Computed values

## TlAlCl6 in P21212
r2SCAN+rVV10 results
formation energy: -1.33 eV atom⁻¹